SCAN run on GeTaCSn (space group P3m1), at 6 GPa finished: N(E) within ~0.2 eV of EF = 0.599 states/eV per atom
rSCAN run on ordered Hf0.5Ti0.5N (space group P4/mmm, #123), constrained to the HfZrN2 lattice finished: N(E) within ~0.2 eV of EF = 0.466 states/eV per atom, mean Fermi velocity ⟨vF⟩ = 6.633 10⁵ m/s
GGA-PBEsol run on Hf2TiNbN4 (space group Cmmm, #65) finished: N(E) within ~0.2 eV of EF = 0.400 states/eV per atom
GGA-PBEsol run on MnAu (space group Pm-3m, #221), constrained to the MnZn lattice finished: N(E) within ~0.2 eV of EF = 0.824 states/eV per atom, mean Fermi velocity ⟨vF⟩ = 4.641 10⁵ m/s, near-EF spin polarization = -56.34 %, elastic tensor component C11 = 359.0 GPa, elastic tensor component C12 = 379.3 GPa, elastic tensor component C44 = 186.0 GPa
rev-vdW-DF2 run on WV3Si2Ge2 (space group Pm, #6), under +4.5% shear between [010] and [100] finished: N(E) within ~0.2 eV of EF = 0.625 states/eV per atom
LAK run on LaMnCo (space group Imma), +3% biaxial strain in the (001) plane finished: N(E) within ~0.2 eV of EF = 0.763 states/eV per atom, near-EF spin polarization = -41.25 %, highest spin moment of any atom = 3.499 μB
LDA run on Ti2IrCu (space group P4/mmm, #123) finished: N(E) within ~0.2 eV of EF = 0.930 states/eV per atom, mean Fermi velocity ⟨vF⟩ = 2.068 10⁵ m/s
GGA-PBEsol run on NbHfGa6 (space group C2/m, #12) finished: N(E) within ~0.2 eV of EF = 0.222 states/eV per atom
LDA run on TaWSSe3 (space group P3m1) finished: N(E) within ~0.2 eV of EF = 0.442 states/eV per atom
GGA-PBE run on TaW5 (space group Cmmm, #65) finished: N(E) within ~0.2 eV of EF = 0.387 states/eV per atom
GGA-PBEsol run on TaPt3 (space group Pmmn, #59), ε_biax = -3% in the (001) plane, all other strains zero finished: N(E) within ~0.2 eV of EF = 0.539 states/eV per atom, total energy per atom referenced to zero strain = 64.93 meV/atom, average of the two in-plane principal stresses (tension taken as positive) = -24.42 GPa
GGA-PBEsol run on Mo2CoPtSi2 (space group R-3m, #166) finished: N(E) within ~0.2 eV of EF = 0.831 states/eV per atom
GGA-PBE run on Ti2PtPdSi4 (space group Pm), at 7.5 GPa finished: N(E) within ~0.2 eV of EF = 0.414 states/eV per atom
GGA-PBE run on VHfCN (space group P4/mmm, #123), (001)-plane biaxial strain: -1% finished: N(E) within ~0.2 eV of EF = 0.632 states/eV per atom, average of the two in-plane principal stresses (tension taken as positive) = -6.304 GPa
LDA run on AgSbPCl (space group Amm2, #38), at 4.5 GPa finished: N(E) within ~0.2 eV of EF = 0.190 states/eV per atom
TPSS run on Ta2WGeSi4 (space group Pmm2) finished: N(E) within ~0.2 eV of EF = 0.479 states/eV per atom
LDA run on ZrWSiN (space group R3m, #160), at 5 GPa finished: N(E) within ~0.2 eV of EF = 0.599 states/eV per atom, mean Fermi velocity ⟨vF⟩ = 3.646 10⁵ m/s
GFN1-xTB (tight binding) run on ordered TiS0.5Se1.5, freestanding sheet, uniaxially strained in-plane by +0.75%, normal to a shortest lattice vector finished: N(E) within ~0.2 eV of EF = 0.407 states/eV per atom, total energy per atom referenced to zero strain = 0.181 meV/atom, 2D uniaxial stress σ (positive in tension) = 0.271 N/m
GGA-PBEsol run on FeCoB2 (space group Pmn21, #31), ε_biax = +3% in the (001) plane, all other strains zero finished: N(E) within ~0.2 eV of EF = 0.632 states/eV per atom, near-EF spin polarization = -67.38 %, highest spin moment of any atom = 1.271 μB, total energy per atom referenced to zero strain = 26.77 meV/atom, average of the two in-plane principal stresses (tension taken as positive) = 18.34 GPa
WC run on body-centered cubic Pt (remark: doubtful) finished: N(E) within ~0.2 eV of EF = 0.998 states/eV per atom
r²SCAN run on La2Pd3IrGa4 (space group P4mm, #99) finished: N(E) within ~0.2 eV of EF = 0.791 states/eV per atom
vdW-DF-cx run on BiInSb2Te6 (space group R3m, #160) finished: N(E) within ~0.2 eV of EF = 0.062 states/eV per atom
LDA run on rock-salt ZnTe (space group Fm-3m, #225), constrained to the MnTe lattice finished: N(E) within ~0.2 eV of EF = 0.480 states/eV per atom, mean Fermi velocity ⟨vF⟩ = 7.003 10⁵ m/s
GGA-PBE run on ScTa (space group P4/mmm, #123) finished: N(E) within ~0.2 eV of EF = 1.287 states/eV per atom
GGA-PBEsol run on Co2Pd (space group P-3m1, #164) finished: N(E) within ~0.2 eV of EF = 0.812 states/eV per atom, mean Fermi velocity ⟨vF⟩ = 3.963 10⁵ m/s, near-EF spin polarization = -57.68 %, highest spin moment of any atom = 1.775 μB
LDA run on Pt2CuAl6 (space group P-3m1), at 6 GPa finished: N(E) within ~0.2 eV of EF = 0.332 states/eV per atom
GGA-PBE run on CoCuMo2 (space group P4/mmm, #123) finished: N(E) within ~0.2 eV of EF = 0.997 states/eV per atom, mean Fermi velocity ⟨vF⟩ = 3.502 10⁵ m/s
vdW-DF-cx run on Sn (space group P63/mmc, #194), (11-20)-plane biaxial strain: +0.8% finished: N(E) within ~0.2 eV of EF = 0.043 states/eV per atom, total energy per atom referenced to zero strain = 1.116 meV/atom, average of the two in-plane principal stresses (tension taken as positive) = 0.598 GPa
GGA-PBE run on NaVS2 (space group R3m) finished: N(E) within ~0.2 eV of EF = 1.064 states/eV per atom, mean Fermi velocity ⟨vF⟩ = 0.769 10⁵ m/s, near-EF spin polarization = 100 %, highest spin moment of any atom = 1.791 μB
RPBE run on Mn6AgZnN2 (space group P4/mmm) finished: N(E) within ~0.2 eV of EF = 0.747 states/eV per atom, near-EF spin polarization = -12.36 %, highest spin moment of any atom = 3.059 μB
LDA (VWN) run on PtGe (space group F-43m, #216) finished: N(E) within ~0.2 eV of EF = 0.426 states/eV per atom, mean Fermi velocity ⟨vF⟩ = 9.350 10⁵ m/s
GGA-PBEsol run on rock-salt YAs (space group Fm-3m, #225) finished: N(E) within ~0.2 eV of EF = 0.117 states/eV per atom, Hill shear modulus = 54.38 GPa, E_VRH = 133.9 GPa, elastic tensor component C11 = 200.6 GPa, elastic tensor component C12 = 24.01 GPa, elastic tensor component C44 = 38.89 GPa